DFT results

With WC, we obtain for SiGe (R-3m) (-0.75% biaxial strain in the (0001) plane) an atomic volume of 21 Å3/atom.